Simulation summary

When LaMn2C2 [I4/mmm] is calculated with r2SCAN, the real part of the relative permittivity at 633 nm is -2.0 and the imaginary part of the relative permittivity at 633 nm is 16.

When VFe2Ni [P4/mmm, no. 123] is calculated with r2SCAN, the real part of the relative permittivity at 633 nm is 7.5 and the imaginary part of the relative permittivity at 633 nm is 45.

We ran r2SCAN on Y2RuRh [P4/mmm, no. 123] and found that its real part of the relative permittivity at 633 nm is -1.8 and its imaginary part of the relative permittivity at 633 nm is 11.

We ran r2SCAN on LaCuZn3 [P63/mmc, no. 194] and found that its real part of the relative permittivity at 633 nm is -8.1 and its imaginary part of the relative permittivity at 633 nm is 18.

We ran r2SCAN on Ca2MgZnN [P4/mmm, no. 123] and found that its real part of the relative permittivity at 633 nm is 0.89 and its imaginary part of the relative permittivity at 633 nm is 2.6.

We ran r2SCAN on Ra2LaIrO6 [Fm-3m, no. 225] and found that its real part of the relative permittivity at 633 nm is 5.8 and its imaginary part of the relative permittivity at 633 nm is 0.51.

We ran r2SCAN on ScZr3Zn4 [P4/mmm] and found that its real part of the relative permittivity at 633 nm is 6.3 and its imaginary part of the relative permittivity at 633 nm is 24.

We ran r²SCAN+rVV10 on NiCoSe4 [P2/m, no. 10] and found that its real part of the relative permittivity at 633 nm is -0.43 and its imaginary part of the relative permittivity at 633 nm is 22.